## TiAl3 [I4/mmm], Re on Ti's site, rich limits set by the pure elements or spontaneous vacancies, ignoring other compounds
PBEsol on r²SCAN geometries results
remark: not checked against measurements
solution energy (Ti-rich, Re from bulk Re): 0.60 eV
solution energy (Al-rich, Re from bulk Re): -1.01 eV

## molybdenum disilicide (MoSi$_2$) [I4/mmm, no. 139], substitutional vanadium on the Si site
DFT-r2SCAN results
remark: not checked against measurements; may not be converged with the cell's size
solution energy (against bulk V and bulk Si): 1.84 eV

## Ta4N5 [I4/m], interstitial Os
PBEsol on r²SCAN geometries results
remark: not checked against measurements
solution energy (against bulk Os): 4.50 eV

## iridium monosilicide (IrSi) [Pnma, no. 62], substitutional Ga on the Si site (Ga$_\text{Si}$), chemical-potential range limited by precipitation of the pure elements or by vacancies forming spontaneously, without other compounds as competing phases
optB86b-vdW on r²SCAN geometries results
remark: not checked against measurements
solution energy (Ir-rich, Ga from bulk Ga): -0.49 eV
solution energy (Si-rich, Ga from bulk Ga): 0.80 eV

## an extra Y atom in hydrogenated amorphous silicon carbonitride (SiCN:H) with 21% H, charge +3, Fermi level at mid-gap, mean over cells' lowest sites
DD-PBE0 on r²SCAN geometries results
remark: not checked against measurements; the glass is a bond-switching model; the guest binds to a flaw of the glass in some cells; the glass settled further in some cells
solution energy (against a free Y atom): -4.55 eV

## a-Ta$_3$N$_5$, one He atom, at the minimum-energy site of one simulation cell, centre 2.39 Å from the closest atom of the guest-free glass, closest contact He···N = 2.46 Å
rev-vdW-DF2 on r²SCAN+rVV10 geometries results
remark: not checked against measurements; a learned potential made the glass; bonds of the glass change; counted from a lower form of the glass
solution energy (from the free gas, negative if bound): 0.33 eV

## RuSi [Pm-3m], Al on Si's site, rich limits set by the pure elements or spontaneous vacancies, ignoring other compounds
PBEsol on r²SCAN geometries results
remark: not checked against measurements
solution energy (Ru-rich, Al from bulk Al): -1.39 eV
solution energy (Si-rich, Al from bulk Al): -0.47 eV

## Ti3SiC2 [P63/mmc], Pd on C's site
optB86b-vdW on r²SCAN geometries results
remark: not checked against measurements
solution energy (against bulk Pd and diamond): 5.14 eV